Q: What does HSE06 give for MgMoIr2 (space group P4/mmm, No. 123)?
A: The frequency of the lowest Γ-point optical mode (negative values denote imaginary frequencies) is 109.4 cm⁻¹.